Simulation summary

InAgO (space group Cmme) by r²SCAN+rVV10 → N(E) within ~0.2 eV of EF 0.102 states/eV per atom